pentamolybdenum trisilicide (I4/mcm, No. 140), Mo(Si) defect, site of multiplicity 8 and symmetry m.2m by r2SCAN + dilute-defect thermodynamics (remark: not checked against measurements) -> effective defect formation energy E_f,eff from the local Arrhenius slope of concentration at 300 °C, stoichiometric compound 1.13 eV, effective defect formation energy E_f,eff from the local Arrhenius slope of concentration at 300 °C, off-stoichiometric with 0.2 at.% excess Mo 0.00 eV, effective defect formation energy E_f,eff from the local Arrhenius slope of concentration at 300 °C, off-stoichiometric with 0.2 at.% excess Si 2.83 eV